| formula | symmetry | system | theory | remark | volume [Å³ per atom] |
|---|---|---|---|---|---|
| MoWCd$_2$O$_8$ | P2 | - | DFT-PBEsol | - | 12.4 |
| Al$_2$Ga$_6$TeSe$_7$ | P3m1 | under 2 GPa | PBE+D3(BJ) | - | 23.9 |
| Cs2AuInI6 | P4/mmm | - | DFT-PBE | - | 43.3 |
| HgCu$_2$Cl$_4$ | I-42m | - | GFN1-xTB (tight binding) | doubtful: it relaxed to a cell whose proportions differ from the given one's by over 8% | 25.8 |